First-principles data

| Formula | Space group | Case | Theory | Result |
|---|---|---|---|---|
| CoFe4Rh | F-43m | - | DFT (r2SCAN) | calculated energy gap 0.00 eV |
| C3Te2 | Cmce | under 4 GPa pressure | r²SCAN+D4 | N(E) within ~0.4 eV of E_F 0.398 states/eV per atom |